Calculated properties

crystal	space group	case	theory	result	experimental value
RbRu₂As₂	#139	-	DFT-r2SCAN	ρ 6.37 g cm⁻³; cohesive energy of the solid 4.30 eV per atom; density of states at the Fermi energy 0.51 per eV per atom	-
KFePdF₆	#149	-	r2SCAN+U	ρ 3.55 g cm⁻³; signed distance to the hull of all other phases (positive above) 35 meV atom⁻¹	-
Na₂Ca₃Ta₂O₉	#155	-	DFT-r2SCAN	ρ 4.98 g cm⁻³; signed distance to the hull of all other phases (positive above) 96 meV atom⁻¹; cohesive energy of the solid 6.09 eV per atom	-
BeIn2I6	P1	-	DFT-PBEsol	ρ 4.65 g cm⁻³	-
Rb₂O	#136	-	r2SCAN+rVV10	ρ 3.51 g cm⁻³; signed distance to the hull of all other phases (positive above) 82 meV atom⁻¹; cohesive energy of the solid 2.54 eV per atom	Rb2O (Fm-3m): density = 4 g/cm³, cohesive energy = 2.58 eV per atom (heats of formation)
LiCr₂O₄	#74	-	DFT-r2SCAN	ρ 4.33 g cm⁻³; signed distance to the hull of all other phases (positive above) 96 meV atom⁻¹; cohesive energy of the solid 5.09 eV per atom	-
KHg2TaF6	Fm-3m	-	DFT-r2SCAN	ρ 5.82 g cm⁻³; signed distance to the hull of all other phases (positive above) 81 meV atom⁻¹; cohesive energy of the solid 4.23 eV per atom	-
Li₄Rh₉Zn₃Ga₂	#164	-	DFT-r2SCAN	ρ 9.24 g cm⁻³; signed distance to the hull of all other phases (positive above) 46 meV atom⁻¹; cohesive energy of the solid 4.01 eV per atom; density of states at the Fermi energy 0.75 per eV per atom	-
TlAgF₆	#2	-	DFT-r2SCAN	ρ 5.84 g cm⁻³; signed distance to the hull of all other phases (positive above) 39 meV atom⁻¹; cohesive energy of the solid 2.82 eV per atom	-
TiOF	#59	-	DFT-PBE	ρ 3.49 g cm⁻³; signed distance to the hull of all other phases (positive above) 64 meV atom⁻¹; cohesive energy of the solid 6.21 eV per atom; density of states at the Fermi energy 0.50 per eV per atom	TiOF (rutile, P42/mnm): density = 4.22 g/cm³ (X-ray density, X-ray cell)
antiperovskite Pr3InN	Pm-3m	-	DFT-PBE	ρ 6.93 g cm⁻³; signed distance to the hull of all other phases (positive above) -101 meV atom⁻¹; density of states at the Fermi energy 0.40 per eV per atom	-
NaCoZr2F11	C2/m	-	r2SCAN+U	ρ 3.67 g cm⁻³; signed distance to the hull of all other phases (positive above) 6 meV atom⁻¹	-
TiCl₂	#15	-	r2SCAN+U+rVV10	ρ 2.88 g cm⁻³; signed distance to the hull of all other phases (positive above) 81 meV atom⁻¹	TiCl2 (C6, P-3m1): density = 3.13 g/cm³
LaHTe	#187	-	DFT-PBE	ρ 6.44 g cm⁻³; cohesive energy of the solid 4.25 eV per atom	-
PbTeS₁₁	#1	-	DFT-PBE	ρ 2.46 g cm⁻³; signed distance to the hull of all other phases (positive above) 66 meV atom⁻¹; cohesive energy of the solid 3.02 eV per atom	-
CuAu-I-type GaSb₀.₅As₀.₅	-	-	DFT-r2SCAN	ρ 5.43 g cm⁻³; cohesive energy of the solid 3.08 eV per atom	-
CsAuF₂	#140	-	DFT-r2SCAN	ρ 6.57 g cm⁻³; signed distance to the hull of all other phases (positive above) 88 meV atom⁻¹; cohesive energy of the solid 3.31 eV per atom	-
YIr₂Si₂	#139	-	DFT-r2SCAN	ρ 10.73 g cm⁻³; cohesive energy of the solid 6.72 eV per atom; density of states at the Fermi energy 0.35 per eV per atom	-
Ni₄Zn	#87	-	DFT-r2SCAN	ρ 9.13 g cm⁻³; signed distance to the hull of all other phases (positive above) 19 meV atom⁻¹; cohesive energy of the solid 4.10 eV per atom; density of states at the Fermi energy 0.80 per eV per atom	-
BaEu₂Au₂Sb₂	#71	-	DFT-PBE	ρ 8.37 g cm⁻³; signed distance to the hull of all other phases (positive above) 33 meV atom⁻¹; cohesive energy of the solid 3.40 eV per atom; density of states at the Fermi energy 0.70 per eV per atom	-
AlPO₄	#5	-	DFT-r2SCAN	ρ 1.43 g cm⁻³; signed distance to the hull of all other phases (positive above) 26 meV atom⁻¹; cohesive energy of the solid 5.89 eV per atom	AlPO4 (berlinite, P3121): density = 2.62 g/cm³ (298 K)
LiCuO₂	#156	-	DFT-r2SCAN	ρ 4.58 g cm⁻³; cohesive energy of the solid 4.00 eV per atom	-
DyMn₆Ge₆	#191	-	DFT-r2SCAN	ρ 8.15 g cm⁻³; signed distance to the hull of all other phases (positive above) 29 meV atom⁻¹; density of states at the Fermi energy 0.25 per eV per atom	-
Na₃Bi₃O₈	#12	-	DFT-r2SCAN	ρ 6.11 g cm⁻³; signed distance to the hull of all other phases (positive above) 73 meV atom⁻¹; cohesive energy of the solid 3.62 eV per atom	-
Hg2Pt3O8	C2/m	no spin	DFT-r2SCAN	ρ 11.56 g cm⁻³; cohesive energy of the solid 3.60 eV per atom	-
ZrPdAuSi₂	#119	-	DFT-PBE	ρ 8.97 g cm⁻³; signed distance to the hull of all other phases (positive above) 64 meV atom⁻¹; cohesive energy of the solid 4.98 eV per atom; density of states at the Fermi energy 0.34 per eV per atom	-
Mn4CoNiGe4	Pmn21	-	DFT-r2SCAN	ρ 7.27 g cm⁻³; signed distance to the hull of all other phases (positive above) 27 meV atom⁻¹; cohesive energy of the solid 3.98 eV per atom; density of states at the Fermi energy 0.42 per eV per atom	-
chalcopyrite CuInTe₂	-	-	DFT-r2SCAN	ρ 5.94 g cm⁻³; signed distance to the hull of all other phases (positive above) -31 meV atom⁻¹; cohesive energy of the solid 3.07 eV per atom	density = 6.1 g/cm³ (chalcopyrite), cohesive energy = 2.78 eV per atom (mass spectrometry)
Mn3Al4Si3N10	C2	-	DFT-r2SCAN	ρ 3.94 g cm⁻³; signed distance to the hull of all other phases (positive above) 47 meV atom⁻¹; cohesive energy of the solid 5.53 eV per atom	-
Cs₆AuSbTe	#19	-	r2SCAN+rVV10	ρ 4.73 g cm⁻³; signed distance to the hull of all other phases (positive above) 35 meV atom⁻¹; cohesive energy of the solid 2.25 eV per atom	-
FeVMoO₇	#146	-	PBE+U	ρ 2.77 g cm⁻³	-
LiBO₂	#36	-	DFT-r2SCAN	ρ 2.17 g cm⁻³; signed distance to the hull of all other phases (positive above) 21 meV atom⁻¹; cohesive energy of the solid 5.90 eV per atom	LiBO2 (phase not stated): density = 2.18 g/cm³ (298 K, monoclinic)